Calculated properties

Task: estimate the HSE06 result for Ba₂MgS₂I₂ (space group I4/mmm, no. 139).
Answer: formation energy -2.0 eV per atom

Q: What does r²SCAN+SOC give for BaMg₅Al₂ (space group Immm, no. 71) (remark: doubtful: it includes the strain energy of another functional's geometry)?
A: The formation energy is -0.1 eV per atom.

Task: estimate the PET-OMAD-S+D3(BJ) (machine-learned potential) result for BiSb₇S₁₂ (space group Pm, no. 6).
Answer: formation energy -0.4 eV per atom

Q: What does PBEsol give for Ca₄In₃ (space group R3̄, no. 148)?
A: The formation energy is -0.4 eV per atom.

Q: What does r²SCAN give for Mg2Al3InTe8 (space group Pm)?
A: The formation energy is -0.7 eV per atom.

Task: estimate the HSE06 result for Sr₂ZnNBi (space group P2₁/m, no. 11).
Answer: formation energy -0.7 eV per atom

Q: What does LDA give for CuHg₂AlSe₄ (space group Pmn2₁, no. 31) (remark: doubtful: it includes the strain energy of another functional's geometry)?
A: The formation energy is -0.4 eV per atom.

Task: estimate the MS1 result for TaTiWMo5 (space group P42/mmc) (remark: doubtful: it includes the strain energy of another functional's geometry).
Answer: formation energy -0.1 eV per atom

Task: estimate the r²SCAN result for RbAuTe (space group P6₃/mmc, no. 194).
Answer: formation energy -0.8 eV per atom

Task: estimate the PBEsol result for Ta3Pd (space group Cmmm).
Answer: formation energy -0.2 eV per atom

Q: What does PET-MAD-S 1.6 (machine-learned potential) give for Ti₄W (space group P2₁/m, no. 11)?
A: The formation energy is 0.0 eV per atom.

Q: What does MACE-MPA-0 (machine-learned potential) give for Zr6CN2 (space group P-31m)?
A: The formation energy is -1.1 eV per atom.

Q: What does HSE06 give for Ge₂TiSiO₈ (space group Pmmm, no. 47)?
A: The formation energy is -2.3 eV per atom.

Q: What does HSE06 give for MgBeSi₂P₄ (space group I4̄, no. 82)?
A: The formation energy is -0.4 eV per atom.

Q: What does r²SCAN give for MgTiTa (space group P4/nmm, no. 129)?
A: The formation energy is 0.1 eV per atom.

Task: estimate the LDA result for Sn₃PbSe₂Te₂ (space group Fmm2, no. 42) (remark: doubtful: it includes the strain energy of another functional's geometry).
Answer: formation energy -0.3 eV per atom

Q: What does PBEsol give for K2BaCd2Te4 (space group C2/m)?
A: The formation energy is -0.9 eV per atom.

Task: estimate the MACE-MPA-0 (machine-learned potential) result for HfTiPt₃Ni₃ (space group Fmmm, no. 69).
Answer: formation energy -0.8 eV per atom

Task: estimate the PBEsol result for YIn5O9 (space group Cm).
Answer: formation energy -1.9 eV per atom

Task: estimate the LDA result for MgRh₃In₂ (space group P3̄m1, no. 164) (remark: doubtful: it includes the strain energy of another functional's geometry).
Answer: formation energy -0.5 eV per atom

Q: What does r²SCAN give for MgScPt (space group Pnma, no. 62)?
A: The formation energy is -1.0 eV per atom.

Task: estimate the LDA result for IrPTe (space group P2₁/c, no. 14) (remark: doubtful: it includes the strain energy of another functional's geometry).
Answer: formation energy -0.5 eV per atom

Q: What does N12 give for Sc₂IrPt (space group P4/mmm, no. 123) (remark: doubtful: it includes the strain energy of another functional's geometry)?
A: The formation energy is -1.0 eV per atom.

Task: estimate the RPA@r²SCAN result for Ti₄C₃O (space group Pm3̄m, no. 221).
Answer: formation energy -1.4 eV per atom